DFT results

In the lab, Ge3Se7 (amorphous, glass) shows a density of 4.277 g/cm³ (ultrasonic). According to r2SCAN, Ge3Se7 (Cc) has a density of 4.26 g/cm³, an energy above competing phases of 11 meV/atom and a cohesive energy of 3.21 eV/atom. At the r2SCAN+U level, Mn2MoTc2F15 (Cc) shows a volume of 13.8 Å³/atom. At the HSE06 level, TcTe2O6 (I4cm) shows a largest atomic moment of 1.47 μB, a magnetisation of 0.00 T and a lead of parallel spins over the best other order of -323 meV per magnetic atom. According to r2SCAN, YMn3GaGe (P-6m2) has a net moment of 0.00 μB/atom. At the r2SCAN level, Ti2TaVN6 (Cmcm) shows a net moment of 0.00 μB/atom. According to r2SCAN, Ti2SiN4 (P-4m2) has an energy of formation of -1.44 eV/atom. At the r2SCAN level, the (0001) facet of Li6Mn2ON2S (R3m) (remark: may be polar) shows a surface energy of 0.50 J/m2. At the G0W0 with spin-orbit coupling level, CsBi2VO6 (Pca21) shows a calculated band gap of 4.05 eV. At the r2SCAN+U level, RbCrV2O7 (P2/c) shows a calculated band gap of 1.87 eV. At the r2SCAN+rVV10 level, Ru3As2 (P2/m) shows a volume of 15.2 Å³/atom. At the r2SCAN+U level, NiAlTaO4(O2) (P21) shows a density of 6.79 g/cm³ and an energy above competing phases of 73 meV/atom. At the r2SCAN level, Cu3GeO5 (P63/mmc) shows a largest atomic moment of 0.62 μB, a magnetisation of 0.33 T, a size of the spin polarisation at Fermi level of 100 % and a lead of parallel spins over the best other order of 13 meV per magnetic atom. At the r2SCAN level, the (1 1 1) facet of Be8BC2N (P4/mmm) shows a surface energy of 1.43 J/m2. According to r2SCAN+U+rVV10, MnGa2Cl8 (Pc) has a density of 2.83 g/cm³ and an energy above competing phases of -22 meV/atom. At the PBEsol+DMFT at 600 K with a fixed double counting, paramagnetic level, TiFeAs (Pnma) (double counting: fixed, bands: pbesol, kelvin: 600) shows a paramagnet's gap by DMFT of 0.0 eV, a mass enhancement by DMFT of 2.60, an electronic heat capacity coefficient γ by DMFT, per formula unit of 34.6 mJ/(mol K²), a paramagnet's largest lasting local moment along one axis by DMFT of 1.20 μB and a largest instantaneous local moment along one axis by DMFT of 2.05 μB. At the r2SCAN+rVV10 level, Co2Ni (P-3m1) shows a volume of 10.5 Å³/atom.